* RuWNbTi in Pmmm, no. 47: rev-vdW-DF2 density of states within about 0.2 eV of the Fermi level 0.594 states/eV per atom, mean Fermi velocity 4.750 10⁵ m/s
* CuRh2Zr in P4/mmm, no. 123: rev-vdW-DF2 density of states within about 0.2 eV of the Fermi level 0.902 states/eV per atom, mean Fermi velocity 2.889 10⁵ m/s
* Zr4CN3 in R-3m, no. 166: SCAN+rVV10 density of states within about 0.2 eV of the Fermi level 0.294 states/eV per atom
* Sc3Ru3Ge2Si in P-62m: DFT-HSE06 density of states within about 0.2 eV of the Fermi level 0.129 states/eV per atom